MgMoIr₂ (P4/mmm) by HSE06 hybrid DFT (remark: without LO-TO splitting) => top zone-centre optical mode 316 cm⁻¹
Ag₂P₂O₇ (C2/m) by MACE-MPA-0 (machine-learned potential) (remark: without LO-TO splitting) => top zone-centre optical mode 987 cm⁻¹
YGa₃ (Pm-3m), on the lattice of YPt3 by r2SCAN meta-GGA (remark: without LO-TO splitting) => top zone-centre optical mode 251 cm⁻¹
Pd₄Au₅ (I4/mmm) by EAM (force field) (remark: without LO-TO splitting) => top zone-centre optical mode 157 cm⁻¹
BaRhO₆Br (P312) by MACE-MPA-0 (machine-learned potential) (remark: without LO-TO splitting) => top zone-centre optical mode 556 cm⁻¹
Cu₂MnSnS₄ (Aem2) by SevenNet-l3i5 (machine-learned potential) (remark: without LO-TO splitting) => top zone-centre optical mode 340 cm⁻¹
Hf₄InC₂Bi (P-6m2) by MACE-MPA-0 (machine-learned potential) (remark: without LO-TO splitting) => top zone-centre optical mode 450 cm⁻¹
CaLaMn4Ge4 (P4/mmm) by r2SCAN meta-GGA (remark: doubtful; without LO-TO splitting) => top zone-centre optical mode 231 cm⁻¹
CsRbNaYCl₆ (F-43m) by DFT (PBEsol) (remark: without LO-TO splitting) => top zone-centre optical mode 290 cm⁻¹
RbAuTeSe₂ (C2/c) by r2SCAN meta-GGA (remark: without LO-TO splitting) => top zone-centre optical mode 230 cm⁻¹
ordered SnS₀.₂₅Se₀.₅Te₀.₂₅ (P4/mmm) by r2SCAN meta-GGA (remark: without LO-TO splitting) => top zone-centre optical mode 164 cm⁻¹
Ca₄Mn₄P₄CN₃ (I4mm) by SevenNet-l3i5 (machine-learned potential) (remark: without LO-TO splitting) => top zone-centre optical mode 1017 cm⁻¹